{"formula": "rhombohedral Ir4Bi3SbSe4", "sg": "R3", "xc": "PBEsol", "me* [m₀]": 0.31}